* L12 Pt3Zn [Pm-3m]: r²SCAN E_f -0.36 eV/atom
* ordered Hf0.25Ti0.75O2 [C222, no. 21], +1.5% uniaxial strain along [100]: PBEsol unit-cell edge length a 5.478 angstrom, unit-cell parameter b 9.782 angstrom, unit-cell parameter c 5.367 angstrom, ρ 5.197 g/cm^3, average nearest-neighbor distance ⟨d_NN⟩ 1.943 angstrom, shortest center-to-vertex distance in the Ti coordination polyhedron 1.917 angstrom
* K2NaCl3 [I4/mmm]: PBE V/N 29.3 Å^3/atom
* tetragonal BaTiO3 [P4mm]: LDA calculated energy gap 1.76 eV [lab value: band gap 3.3 eV (perovskite, approximate)]
* gold gallium oxide (AuGaO3) [C2/c, no. 15]: SCAN calculated energy gap 1.70 eV
* intermetallic MnAu2 [I4/mmm, no. 139]: LDA V/N 15.7 Å^3/atom
* CrTeMo2O12 [I4mm, no. 107], on the lattice of WTeMo2O12: PBE (remark: doubtful) calculated energy gap 0.17 eV
* indium gallium aluminum oxide (InGa2AlO6) [Cm, no. 8], +1.6% biaxial strain in the (001) plane, other dimensions held: HSE06@PBE calculated E_g^dir 3.852 eV
* tantalum tungsten nitride (Ta5W5N12) [P321, no. 150]: PBEsol ρ 14.19 g/cm^3, average nearest-neighbor distance ⟨d_NN⟩ 2.102 angstrom, unit-cell edge length a 5.048 angstrom, unit-cell parameter c 10.56 angstrom, average distance from the W site to its 6 nearest neighbors 2.127 angstrom
* ordered NiGe0.5Si0.5 [P21, no. 4], -2.4% biaxial strain in the (001) plane: PBEsol unit-cell edge length a 4.476 angstrom, unit-cell parameter b 4.417 angstrom, unit-cell parameter c 4.790 angstrom, ρ 7.652 g/cm^3, average nearest-neighbor distance ⟨d_NN⟩ 2.342 angstrom, shortest center-to-vertex distance in the Ni coordination polyhedron 2.316 angstrom
* AuCuNiSn [Pmn21]: MACE-MPA-0 (machine-learned potential) V/N 15.5 Å^3/atom
* ordered SnS0.25Te0.75 [Pm, no. 6]: WC calculated energy gap 0.00 eV
* ordered Zr0.5Ti0.5C [Pmmn, no. 59]: SCAN (remark: doubtful: it includes the strain energy of another functional's geometry) E_f -0.79 eV/atom
* nickel sulfide (Ni5S8) [C2/m, no. 12]: PET-OMat-S (machine-learned potential) (remark: without LO-TO splitting) highest phonon wavenumber at q = 0 (without LO–TO splitting) 359 cm-1
* hafnium zirconium titanium nitride (Hf2ZrTi2N5) [Imm2, no. 44], +3% biaxial strain in the (001) plane: PBEsol unit-cell edge length a 3.203 angstrom, unit-cell parameter b 4.548 angstrom, unit-cell parameter c 15.26 angstrom, ρ 9.172 g/cm^3, average nearest-neighbor distance ⟨d_NN⟩ 2.187 angstrom, shortest center-to-vertex distance in the Hf coordination polyhedron 2.193 angstrom
* Ga2AlNAs2 [Imm2, no. 44]: MACE-MPA-0+D3(BJ) (machine-learned potential) (remark: doubtful: it relaxed to a cell whose proportions differ from the given one's by over 8%) V/N 17.9 Å^3/atom